hydroxylated monoclinic HfO$_{2}$($\bar{1}$11) slab carrying 2.3 bridging and 2.3 terminal OH groups per square nanometer, band of the bend of OH bonded to Hf (one mode per cell) at the reacting site before the step O-H* + SiMe3Cl → O-SiMe3* + HCl, cell covering 1.3 square nanometres by r2SCAN+rVV10 → contribution of the assigned motion to the band 78 %
CoCp2 adsorbed on Si(100)-(2×1), with one Cl on each dimer atom, 0.85 intact molecules per nm² by HSE06-D3//r2SCAN+rVV10 (remark: not checked against measurements; the program warned about an electronic state; the gap nearly closes, so it's sensitive to the cell and method) → adsorption energy E$_{ads}$ (negative = exothermic) -0.60 eV
O vacancy decorated with 2 H atoms near the amorphous Al$_{2}$O$_{3}$/amorphous In$_{3}$GaZn$_{2}$O$_{8}$ interface, within non-crystalline In$_{3}$GaZn$_{2}$O$_{8}$, 6.7 Å from interface no. 2 by TASK (remark: one site in one model; the glass itself may hold the carrier; the passivant doesn't stay bonded at the defect; the defect moves or rebonds away from this site; an unsure charge correction; the same calculation in HSE06 missed its lab check) → (+4/+2) charge transition level above the VBM of amorphous In$_{3}$GaZn$_{2}$O$_{8}$ 1.94 eV
HfF$_{4}$ + Al(C$_{2}$H$_{5}$)$_{3}$ → Hf(C$_{2}$H$_{5}$)F$_{3}$ + Al(C$_{2}$H$_{5}$)$_{2}$F (gas-phase ligand exchange) by transition-state theory with Eckart tunneling on ωB97M-V//ωB97X-D3(BJ) (remark: not checked against measurements; one step's saddle wasn't found in DFT; overstated, as the saddle lies below the reactants; the pair may be trapped as a complex) → base-10 logarithm of the high-pressure-limit probability of reaction per collision at 100 °C -0.3, base-10 logarithm of the high-pressure-limit probability of reaction per collision at 200 °C -0.3, base-10 logarithm of the high-pressure-limit probability of reaction per collision at 300 °C -0.8, base-10 logarithm of the high-pressure-limit probability of reaction per collision at 400 °C -1.4
m-zirconium dioxide, point defect H$_{\mathrm{i}}$, net charge +1 e by HSE06 → shortest H–Zr interatomic distance 2.39 Å, k$_{stretch}$(H–Zr) for the nearest Zr 2.5 eV/Å², H–O distance (4th nearest O atom) 2.44 Å, H–O stretching force constant for the 4th nearest O atom -0.7 eV/Å²
InGaZnO4 (R3m) with Lu on 6.25% of the Zn sites (7.7×10²⁰ cm⁻³), crystal with Ga and Zn in separate layers, periodic array of neutral dopants, at the undoped r2SCAN lattice, no spin-orbit coupling by r²SCAN (remark: the same calculation in HSE06 missed its lab check) → computed band-gap change ΔE$_{g}$ for jellium electron doping of the pure host to the same carrier concentration -0.001 eV, increase in the absorption threshold energy on adding the same number of electrons to the undoped host in jellium 1.007 eV, conductivity effective mass of the undoped host with an equal electron concentration in jellium 0.390 m₀, unscreened Drude plasma energy with the dopants replaced by jellium at the same free-electron density 1.65 eV
anatase TiO2 with 1 Ba for Ti and 2 F for O in 16 formula units, lowest arrangement found, stress-free, space group P-4m2 by r2SCAN+rVV10 (remark: not checked against measurements) → length of the shortest cell axis 3.776 Å, intermediate unit-cell length 3.776 Å, longest lattice parameter 10.151 Å, V/Z 36.19 Å3, maximum displacement from an ideal lattice site 0.95 Å
TiO$_{2}$:Ga (rutile, 2 Ga_Ti + 1 V_O in 8 f.u.), most stable structure found, P1 symmetry, (110) film epitaxially constrained to MoO$_{2}$, axes referred to ideal rutile with a ≤ b by PBEsol (remark: not checked against measurements; for one orientation of the dopants) → unit-cell edge length a 4.770 Å, b lattice parameter 4.783 Å, cell parameter along the c axis 2.774 Å, V/Z 31.64 Å3, maximum absolute deviation of the lattice angles α, β, γ from 90° 0.5 degrees
gaseous Zn(OiPr)2, name: diisopropoxozinc by ωB97X-D3(BJ) → distance between the central Zn atom and a coordinating O atom 1.773 Å, O–Zn–O angle 175 degrees
reaction Ru(CF3C(O)CC(CF3)O)(hfac)* → Ru(hfac)* + CF3C(O)CC(CF3)O* on Ru(0001), hfac: hexafluoroacetylacetonate by rev-vdW-DF2 (remark: this method puts whole depositions too far uphill) → energy of reaction with all species adsorbed separately 0.27 eV
gaseous Ti(OEt), name: ethoxotitanium by PBE0-D3(BJ)//ωB97X-D3(BJ) (remark: not checked against measurements) → VDE of the anion 0.68 eV
single gas-phase pair of neutral Sc and Xe atoms, lowest-energy state found, with respect to the isolated atoms by scalar-relativistic LDA (remark: not checked against measurements) → potential energy of interaction with the atoms 1.2 Å apart 87.59 eV, potential energy of interaction with the atoms 1.3 Å apart 61.53 eV, potential energy of interaction with the atoms 1.4 Å apart 43.61 eV, potential energy of interaction with the atoms 1.5 Å apart 30.53 eV, potential energy of interaction with the atoms 1.6 Å apart 21.36 eV, potential energy of interaction with the atoms 1.8 Å apart 10.37 eV
attack of aqueous HF on Si(GeH$_{3}$)$_{2}$(SiH$_{3}$)–H (molecular model of SiGe) with Si–H bond rupture, microsolvated by 3 extra waters, 1 mol/L etchant, associative route by ωB97M-V/C-PCM//B3LYP-D4 (remark: this method missed its lab check; the change with temperature is unreliable) → log10 of the Eyring rate constant per bond (s⁻¹) at 80 °C and 1 M etchant -3.5
Heusler MgNi2In in Fm-3m, r2SCAN structure by HSE06 → ρλ at constant λ 7.60 ×10⁻¹⁶ Ω m²
initially bare C-type (bixbyite) In$_{2}$O$_{3}$(111) after 2-for-1 substitution of F for O at 5.1 O sites per square nanometer, reaction O(surface) + 2 HF(g) → 2 F(surface) + H2O(g), simulation cell with a 1.78 nm² cross-section parallel to the surface by RPBE//r2SCAN+rVV10 (remark: not checked against measurements; a rebuilt layer, which a real surface needn't reach) → mean reaction energy between zero coverage and this coverage -1.10 eV, mean energy change of the reaction on going from 3.4 nm⁻² to this coverage -0.77 eV
reaction Ni(cyclo[C(CHCH3)CHCHCHCH])(EtCp)* → Ni(EtCp)* + cyclo[C(CHCH3)CHCHCHCH]* on Ni/Si-terminated NiSi(111) by r2SCAN+rVV10//rev-vdW-DF2 (remark: this method puts whole depositions too far uphill) → energy of reaction with all species adsorbed separately -1.11 eV